Q: What does WC give for Co5Cu2Al7 in P4/mmm (remark: doubtful: it includes the strain energy of another functional's geometry)?
A: The E_f is -0.51 eV atom⁻¹.

Q: What does r2SCAN give for the (10-10) surface of YNb2B6 in P6/mmm (9.4 Å film)?
A: The work function is 5.02 eV.

Q: What does HSEsol give for HgSnS(010) in P21/m (t_film = 11.9 Å)?
A: The calculated minimum direct band gap is 0.554 eV.

Q: What does PBEsol give for Ba4Bi2O(100) in I4mm (t_film = 7.8 Å)?
A: The surface formation energy is 0.62 J m-2.

Q: What does r²SCAN+D3(BJ) give for CuAl2O4 spinel?
A: The magnetic moment is 0.14 Bohr magnetons per atom.

Task: estimate the HSE06 result for Ta2Pt2AlIn in P-4m2.
Answer: calculated density 12.97 g/cc, average nearest-neighbor distance 2.635 Å, avg. distance from Al to its 4 NNs 2.607 Å and avg. distance from In to its 4 NNs 2.692 Å

Q: What does HSE06 give for Hf3P(110) in I-4 (t_film = 15.0 Å)?
A: The work function is 3.31 eV.

Q: What does r2SCAN give for a neutral germanium-site vacancy (site 5 of 5) in SnGe5 in P-3m1 (cell size N_atoms = 36)?
A: The D(E) averaged from about 0.4 eV below to about 0.4 eV above EF is 0.187 states/eV per atom.

Q: What does r²SCAN+SOC give for a neutral germanium-site vacancy (3-fold site) in Ni2Zr3Ge4 in C2/m (cell size N_atoms = 27)?
A: The D(E) averaged from about 0.4 eV below to about 0.4 eV above EF is 0.505 states/eV per atom.

Task: estimate the MACE-MPA-0 (machine-learned potential) result for Ti2Fe in I4/mmm.
Answer: single-crystal elastic constant C44 49.98 GPa, ν_VRH 0.340, aggregate compressional wave velocity VP 6.075 km/s, aggregate shear-wave velocity VS 2.994 km/s and Debye temperature from elastic constants 412.5 K

Q: What does r²SCAN+SOC give for a lanthanum substitutional on yttrium (8-fold site) in Mn5Si3-type Y5Si3 (substituted fraction x = 1/20)?
A: The substitution energy is 0.51 eV.

Task: estimate the r2SCAN result for B2 ScAg(110) in Pm-3m (t_film = 14.4 Å).
Answer: surface formation energy 1.26 J m-2

Q: What does HSE06 give for neutral antisite sulfur on the magnesium sublattice in MgTa2S4 in Imm2 (supercell size: 35 atoms, reference: pure elements) (remark: doubtful: it includes the strain energy of another functional's geometry)?
A: The defect formation enthalpy ΔHf is 2.34 eV.

Task: estimate the r2SCAN result for the (001) surface of RhSn4 in I41/acd (5.8 Å film).
Answer: calculated Eg 0.00 eV

Q: What does PBEsol give for Fe2Ge in I4/mmm?
A: The aggregate compressional wave velocity VP is 5.041 km/s, the aggregate shear-wave velocity VS is 2.394 km/s and the Debye temperature from elastic constants is 350.5 K.

Q: What does AM05 give for ordered Sr2Al0.5Ga2.5 in Amm2 (remark: doubtful: it includes the strain energy of another functional's geometry)?
A: The E_f is -0.39 eV atom⁻¹.

Q: What does r2SCAN give for the (100) surface of SrTiN2 in P4/nmm (13.5 Å film)?
A: The surface formation energy is 1.36 J m-2.

Task: estimate the MACE-MPA-0 (machine-learned potential) result for neutral antisite niobium on the sulfur sublattice (site 4 of 4) in HfZrNb2S8 in C2/m (supercell size: 24 atoms, reference: pure elements) (remark: doubtful: it includes the strain energy of another functional's geometry).
Answer: defect formation enthalpy ΔHf 2.74 eV

Task: estimate the PBEsol result for a sheet of TiMoSe4.
Answer: D(E) averaged from about 0.4 eV below to about 0.4 eV above EF 0.626 states/eV per atom

Q: What does LDA give for ScTiIrNi(110) in F-43m (t_film = 4.4 Å)?
A: The work function is 3.40 eV.

Q: What does LDA give for W2MoAl in Ama2?
A: The D(E) averaged from about 0.4 eV below to about 0.4 eV above EF is 0.401 states/eV per atom.

Task: estimate the r2SCAN result for a (001) film of CoCr2Te4 (about 12 Å thick (on the ordered crystal's own axes), with Se for the outermost Te).
Answer: D(E) averaged from about 0.2 eV below to about 0.2 eV above EF 0.383 states/eV per atom, spin polarization P close to the Fermi level 82.65 % and highest spin moment of any atom 3.480 μB

Task: estimate the r2SCAN result for a neutral arsenic-site vacancy in GaB2As2Sb in Cm (supercell size: 30 atoms, reference: pure elements) (remark: doubtful: a label or description may not fit the structure that was computed).
Answer: defect formation enthalpy ΔHf 0.46 eV

Task: estimate the r2SCAN result for the (010) surface of Ba2SrSn2Sb4 in C2/m (5.3 Å film).
Answer: calculated minimum direct band gap 0.336 eV